Computed values

With PBE0-D3(BJ), we obtain for the gas-phase reaction Ru(C6H6)(C4H6) → Ru(C4H6) + C6H6 (C4H6: butadiene) a shortest Ru-C distance to the leaving group in the reactant geometry of 2.189 angstrom, a maximum Ru–C bond distance to the dissociating ligand in the undissociated reactant of 2.221 angstrom, a Σ(Wiberg-Mayer bond orders) to the leaving ligand of 1.88, a total Bader charge of the departing ligand in the reactant complex of -0.19 e and a non-ZPE-corrected dissociation energy to fragments in their unrelaxed geometries of 335 kJ/mol.

Calculations on Ge_{Ta} in LiNbO3-type TaLiO3 with DD-RSH-CAM (remark: this charge state isn't settled) yield a shortest Ge–O separation, defect charge +3 of 1.72 angstrom, a displacement of Ge from the lattice site in charge state +3 of 0.68 angstrom, a shortest Ge–O separation, defect charge -1 of 1.85 angstrom, a displacement of Ge from the lattice site in charge state -1 of 0.01 angstrom, a shortest Ge–O separation, defect charge -3 of 1.99 angstrom and a displacement of Ge from the lattice site in charge state -3 of 0.21 angstrom.

With HSE06 (relaxed in HSE06), we obtain for substitutional F on the O site in amorphous In-Zn-O (In:Zn = 1:3) (O site, d(O–Zn) = 1.97, 1.99, 2.06 Å and d(O–In) = 2.22 Å in the defect-free cell) (remark: a learned potential made the glass; not checked against measurements; one site in one model) a trap depth Ec − Et (+/−) of -1.79 eV.

Calculations on a vacancy on N's site in wurtzite GaN (P63mc) (charge +1, no free-carrier scattering, 1e20 defects/cm³) with r2SCAN + T-matrix and Boltzmann transport (remark: this method missed its lab check on dopants that give free carriers; the defect's scattering is probably a little low; a lower structure may have been missed; this charge state may not be the stable one) yield a ⟨τph-def⁻¹⟩ at 1 THz of 0.16 ns⁻¹, a ⟨τph-def⁻¹⟩ at 1.5 THz of 1.2 ns⁻¹, a ⟨τph-def⁻¹⟩ at 2 THz of 9.2 ns⁻¹, a ⟨τph-def⁻¹⟩ at 3 THz of 160 ns⁻¹, a ⟨τph-def⁻¹⟩ at 4 THz of 42 ns⁻¹ and a ⟨τph-def⁻¹⟩ at 6 THz of 65 ns⁻¹.

Calculations on orthorhombic Y3Ge4 (Cmcm) (r²SCAN geometry, a < b < c setting) with r²SCAN yield a vF (Fermi-surface average) of 5.59 ×10⁵ m/s.

Calculations on BHCl/Rh(111) with r2SCAN+rVV10//rev-vdW-DF2 (remark: the same calculation in rev-vdW-DF2 missed its lab check; the slab's lower magnetic state isn't used) yield an E_form (ref. BH3(g), HCl(g), H2(g)) of -2.66 eV.

With r2SCAN+rVV10, we obtain for the reaction O-H* + MoO2Br2 → O-MoO2Br* + HBr on TiN(111), with a full layer of O in the places of the next N, and H on one O in three (0.93 nm² cell) a transition-state Bader charge of the reacting H atom of 0.34 e, a transition-state Bader charge of the reacting Mo atom of 2.46 e and a transition-state Bader charge of the reacting Br atom of -0.36 e.

Calculations on an ordered monolayer of the carboxylic acid C5H10O2 (R-COOH → RCOO* + ½ H2, R = butyl) on bare Cu(100) surface (packing density 4.51 molecules/nm², 2 per supercell) with rev-vdW-DF2 (remark: not checked against measurements) yield a ΔE_rxn per molecule (vs uncoated surface + gas, negative if favourable) of -1.18 eV, an areal reaction energy ΔE/A (uncoated surface and gas as reference, ΔE < 0 favorable) of -5.3 eV/nm² and a work function Φ of the uncoated substrate of 4.81 eV.

Calculations on the gas-phase ligand exchange RuCp2 + AlCl3 → RuCpCl + AlCpCl2 with transition-state theory with Eckart tunneling on ωB97M-V//ωB97X-D3(BJ) (remark: not checked against measurements; in ωB97M-V at 300 °C it's limited by the products' separation, so only an upper bound) yield a decadic logarithm of the reaction rate constant in cm³ per molecule per second at 100 °C in the high-pressure limit of -40.3, a decadic logarithm of the reaction rate constant in cm³ per molecule per second at 200 °C in the high-pressure limit of -33.0, a decadic logarithm of the reaction rate constant in cm³ per molecule per second at 300 °C in the high-pressure limit of -28.3 and a decadic logarithm of the reaction rate constant in cm³ per molecule per second at 400 °C in the high-pressure limit of -24.9.

Calculations on tungsten ad-atom on a single freestanding sheet of 2H-phase MoS2 with dielectric-dependent range-separated hybrid r2SCAN (remark: the same atoms are lower as another defect; a charge is only barely stable; such values missed their lab check) yield a trap level Et − Ev (2+/+) of 0.05 eV, a trap depth Ec − Et (2+/+) of 2.70 eV and a CTL (+2/+1) w.r.t. vacuum of -6.61 eV.

With r2SCAN with HSE06 band edges, we obtain for P_{i} in rhombohedral TiZrPb2O6 (R3m) (under the most favourable growth conditions for the dopant, Δμ_P = -3.52 eV relative to the elemental phase) (remark: a lower state may be missing; not checked against measurements) a formation energy (charge +4, Fermi level at VBM) of -2.94 eV, a formation energy (charge +3, Fermi level at VBM) of -1.33 eV, a formation energy (charge +2, Fermi level at VBM) of 2.08 eV, a formation energy (charge +1, Fermi level at VBM) of 4.75 eV, a formation energy (charge 0, Fermi level at VBM) of 7.83 eV and a formation energy (charge -1, Fermi level at VBM) of 10.08 eV.

With ωB97M-V//ωB97X-D3(BJ), we obtain for the gas-phase dissociation Et2S⁺ → CH3CH2SCH2CH2⁺ (rearranged) + H (parent molecule: diethyl sulfide) (remark: not checked against measurements) an E_diss at 0 K of 2.01 eV.